DFT results

K2ZrWO6 (No. 225) was studied in PBEsol, where its shear modulus (Hill average) equals 108.6 GPa, its Young's modulus (Hill average) equals 271.0 GPa, its elastic constant C11 equals 392.0 GPa, its elastic constant C12 equals 73.17 GPa and its elastic constant C44 equals 83.57 GPa.
Al2Ga2TeSe2S (No. 6) was studied in LDA, where its shear modulus (Hill average) equals 17.27 GPa, its Young's modulus (Hill average) equals 43.28 GPa, its highest zone-centre vibration of the computed cell equals 406.9 cm⁻¹ and its Poisson's ratio (Hill average) equals 0.253.
TlSiP (No. 160) was studied in r2SCAN, where its shear modulus (Hill average) equals 37.58 GPa, its Young's modulus (Hill average) equals 94.39 GPa, its elastic constant C11 equals 114.3 GPa, its elastic constant C12 equals 40.01 GPa, its elastic constant C13 equals 31.08 GPa and its elastic constant C33 equals 148.9 GPa.
Mg4VSbAs6 (Cm) was studied in PET-OMAD-S (machine-learned potential), where its shear modulus (Hill average) equals 10.78 GPa, its Young's modulus (Hill average) equals 30.10 GPa, its Poisson's ratio (Hill average) equals 0.396, its longitudinal speed of sound in a polycrystal equals 4.051 km/s, its transverse speed of sound in a polycrystal equals 1.679 km/s and its elastic Debye temperature equals 190.8 K.
Within MACE-MPA-0 (machine-learned potential), K2TeO3 (potassium tellurite) (No. 150) is found to have a shear modulus (Hill average) of 11.74 GPa, a Young's modulus (Hill average) of 30.08 GPa, an elastic constant C11 of 47.06 GPa, an elastic constant C12 of 20.21 GPa, an elastic constant C13 of 7.73 GPa and an elastic constant C33 of 43.11 GPa.
LiTaOsSi (No. 216) was studied in PET-OMat-S (machine-learned potential), where its shear modulus (Hill average) equals 100.7 GPa, its Young's modulus (Hill average) equals 258.8 GPa, its elastic constant C11 equals 283.5 GPa, its elastic constant C12 equals 160.0 GPa, its elastic constant C44 equals 139.7 GPa and its Poisson's ratio (Hill average) equals 0.286.
Within PET-OMAD-S (machine-learned potential), ZrAl2Ga (I4/mmm) is found to have a shear modulus (Hill average) of 74.72 GPa, a Young's modulus (Hill average) of 179.4 GPa, an elastic constant C11 of 184.4 GPa, an elastic constant C12 of 98.17 GPa, an elastic constant C13 of 38.17 GPa and an elastic constant C33 of 187.0 GPa.
Mg2CdZn2Te5 (No. 160) was studied in PET-OMat-S (machine-learned potential), where its shear modulus (Hill average) equals 14.71 GPa, its Young's modulus (Hill average) equals 38.93 GPa, its elastic constant C11 equals 56.73 GPa, its elastic constant C12 equals 27.93 GPa, its elastic constant C13 equals 23.01 GPa and its elastic constant C33 equals 68.56 GPa.
Y2ZrO3 (No. 139) was studied in PBEsol, where its shear modulus (Hill average) equals 61.12 GPa, its Young's modulus (Hill average) equals 163.4 GPa, its elastic constant C11 equals 256.1 GPa, its elastic constant C12 equals 202.0 GPa, its elastic constant C13 equals 58.93 GPa and its elastic constant C33 equals 352.9 GPa.
Within PET-MAD-S 1.6 (machine-learned potential), GaIn4P2As3 (Imm2) is found to have a shear modulus (Hill average) of 30.07 GPa, a Young's modulus (Hill average) of 77.43 GPa, a Poisson's ratio (Hill average) of 0.287, a Vickers hardness (empirical estimate) of 4.541 GPa, a longitudinal speed of sound in a polycrystal of 4.411 km/s and a transverse speed of sound in a polycrystal of 2.410 km/s.
Within PET-OMAD-S (machine-learned potential), Na2MgZnSTe2 (No. 8) is found to have a shear modulus (Hill average) of 9.45 GPa, a Young's modulus (Hill average) of 24.96 GPa, a Poisson's ratio (Hill average) of 0.321, a longitudinal speed of sound in a polycrystal of 3.082 km/s, a transverse speed of sound in a polycrystal of 1.584 km/s and an elastic Debye temperature of 176.8 K.
HgZnSe2 (Pmc21) was studied in MACE-MPA-0 (machine-learned potential), where its shear modulus (Hill average) equals 17.26 GPa, its Young's modulus (Hill average) equals 46.23 GPa, its Poisson's ratio (Hill average) equals 0.339, its longitudinal speed of sound in a polycrystal equals 3.302 km/s, its transverse speed of sound in a polycrystal equals 1.630 km/s and its elastic Debye temperature equals 181.4 K.
Within PET-OMAD-S (machine-learned potential), SrCaAg2 (P4/mmm) is found to have a shear modulus (Hill average) of 17.86 GPa, a Young's modulus (Hill average) of 45.75 GPa, an elastic constant C11 of 54.03 GPa, an elastic constant C12 of 23.80 GPa, an elastic constant C13 of 25.01 GPa and an elastic constant C33 of 57.50 GPa.
Nb8Ga (No. 69) was studied in SevenNet-l3i5 (machine-learned potential), where its shear modulus (Hill average) equals 14.57 GPa, its Young's modulus (Hill average) equals 42.47 GPa, its Poisson's ratio (Hill average) equals 0.457, its longitudinal speed of sound in a polycrystal equals 4.719 km/s, its transverse speed of sound in a polycrystal equals 1.327 km/s and its elastic Debye temperature equals 171.6 K.
ScYN2 (No. 59) was studied in PET-OMat-S (machine-learned potential), where its shear modulus (Hill average) equals 127.6 GPa, its Young's modulus (Hill average) equals 306.4 GPa, its Poisson's ratio (Hill average) equals 0.201, its longitudinal speed of sound in a polycrystal equals 8.167 km/s, its transverse speed of sound in a polycrystal equals 4.997 km/s and its elastic Debye temperature equals 695.8 K.
NbTi2C2N (No. 156) was studied in MACE-MPA-0 (machine-learned potential), where its shear modulus (Hill average) equals 182.6 GPa, its Young's modulus (Hill average) equals 451.8 GPa, its elastic constant C11 equals 526.0 GPa, its elastic constant C12 equals 167.4 GPa, its elastic constant C13 equals 177.9 GPa and its elastic constant C33 equals 482.4 GPa.
Rb2NaBeF6 (Fm-3m) was studied in PET-MAD-S 1.6 (machine-learned potential), where its shear modulus (Hill average) equals 20.02 GPa, its Young's modulus (Hill average) equals 52.75 GPa, its elastic constant C11 equals 66.45 GPa, its elastic constant C12 equals 38.96 GPa, its elastic constant C44 equals 25.77 GPa and its Poisson's ratio (Hill average) equals 0.317.
Within PET-MAD-S 1.6 (machine-learned potential), BeMg3Se4 (I-42m) is found to have a shear modulus (Hill average) of 23.48 GPa, a Young's modulus (Hill average) of 61.44 GPa, an elastic constant C11 of 73.70 GPa, an elastic constant C12 of 42.53 GPa, an elastic constant C13 of 44.34 GPa and an elastic constant C33 of 70.90 GPa.
Within PBEsol, AlIn3P4 (Cm) is found to have a shear modulus (Hill average) of 34.27 GPa, a Young's modulus (Hill average) of 88.60 GPa, a highest zone-centre vibration of the computed cell of 394.8 cm⁻¹, an energy of mixing from InP and AlP in the P63mc structure of 14.01 meV/atom, a Poisson's ratio (Hill average) of 0.293 and a Vickers hardness (empirical estimate) of 5.175 GPa.
η-Ti3N2 was studied in PET-OMat-S (machine-learned potential), where its shear modulus (Hill average) equals 88.70 GPa, its Young's modulus (Hill average) equals 230.2 GPa, its elastic constant C11 equals 365.4 GPa, its elastic constant C12 equals 87.00 GPa, its elastic constant C13 equals 116.0 GPa and its elastic constant C33 equals 339.0 GPa.
Within PET-OMAD-S (machine-learned potential), Sc5SbP4 (No. 71) is found to have a shear modulus (Hill average) of 56.69 GPa, a Young's modulus (Hill average) of 141.5 GPa, a Poisson's ratio (Hill average) of 0.248, a longitudinal speed of sound in a polycrystal of 6.466 km/s, a transverse speed of sound in a polycrystal of 3.744 km/s and an elastic Debye temperature of 461.1 K.
K3Sc2AlSb3H3 (No. 146) was studied in PBEsol, where its shear modulus (Hill average) equals 7.79 GPa, its Young's modulus (Hill average) equals 20.77 GPa, its elastic constant C11 equals 43.42 GPa, its elastic constant C12 equals 26.92 GPa and its elastic constant C13 equals 15.17 GPa.
HgGaF4 (No. 2) was studied in rVV10, where its shear modulus (Hill average) equals 18.16 GPa, its Young's modulus (Hill average) equals 47.63 GPa and its Poisson's ratio (Hill average) equals 0.311.
AgGa3As2Se2 (P-4m2) was studied in PBEsol, where its shear modulus (Hill average) equals 26.98 GPa, its Young's modulus (Hill average) equals 70.92 GPa, its elastic constant C11 equals 107.4 GPa, its elastic constant C12 equals 30.54 GPa, its elastic constant C13 equals 50.81 GPa and its elastic constant C33 equals 93.51 GPa.
Within PET-OMAD-S (machine-learned potential), InAl5N6 (No. 146) is found to have a shear modulus (Hill average) of 100.8 GPa, a Young's modulus (Hill average) of 255.8 GPa, an elastic constant C11 of 334.7 GPa, an elastic constant C12 of 126.7 GPa, an elastic constant C13 of 103.1 GPa and an elastic constant C33 of 324.8 GPa.
Nb7Au (P4/mmm) was studied in GFN1-xTB (tight binding), where its shear modulus (Hill average) equals 39.01 GPa, its Young's modulus (Hill average) equals 105.2 GPa, its elastic constant C11 equals 136.6 GPa, its elastic constant C12 equals 94.26 GPa, its elastic constant C13 equals 107.9 GPa and its elastic constant C33 equals 150.3 GPa.
Within MACE-MPA-0 (machine-learned potential), SrPtPdZn (R3m) is found to have a shear modulus (Hill average) of 27.75 GPa, a Young's modulus (Hill average) of 71.78 GPa, an elastic constant C11 of 124.6 GPa, an elastic constant C12 of 50.19 GPa, an elastic constant C13 of 25.15 GPa and an elastic constant C33 of 87.03 GPa.
Within PET-OMat-S (machine-learned potential), K3CrMo2O6 (No. 12) (remark: not the ground state; doubtful: it relaxed to a cell whose proportions differ from the given one's by over 8%) is found to have a shear modulus (Hill average) of 56.82 GPa, a Young's modulus (Hill average) of 142.3 GPa, a Poisson's ratio (Hill average) of 0.252, a longitudinal speed of sound in a polycrystal of 6.150 km/s, a transverse speed of sound in a polycrystal of 3.539 km/s and an elastic Debye temperature of 486.1 K.
Within MACE-MPA-0 (machine-learned potential), YCoZnAl2 (No. 107) (remark: doubtful: it relaxed to a cell whose proportions differ from the given one's by over 8%) is found to have a shear modulus (Hill average) of 33.32 GPa, a Young's modulus (Hill average) of 88.61 GPa, an elastic constant C11 of 107.4 GPa, an elastic constant C12 of 71.12 GPa, an elastic constant C13 of 77.22 GPa and an elastic constant C33 of 116.5 GPa.
K5H3F2 (No. 12) was studied in PBEsol, where its shear modulus (Hill average) equals 13.65 GPa, its Young's modulus (Hill average) equals 33.50 GPa, its Poisson's ratio (Hill average) equals 0.227, its longitudinal speed of sound in a polycrystal equals 4.478 km/s and its transverse speed of sound in a polycrystal equals 2.660 km/s.
Within PBEsol, CdPbO3 (No. 148) is found to have a shear modulus (Hill average) of 37.92 GPa, a Young's modulus (Hill average) of 103.3 GPa, an elastic constant C11 of 217.2 GPa, an elastic constant C12 of 126.5 GPa, an elastic constant C13 of 85.97 GPa and an elastic constant C33 of 139.8 GPa.
Ta4AgPd5 (No. 65) was studied in PET-OMat-S (machine-learned potential), where its shear modulus (Hill average) equals 51.47 GPa, its Young's modulus (Hill average) equals 140.4 GPa, its Poisson's ratio (Hill average) equals 0.364, its longitudinal speed of sound in a polycrystal equals 4.175 km/s, its transverse speed of sound in a polycrystal equals 1.931 km/s and its elastic Debye temperature equals 254.8 K.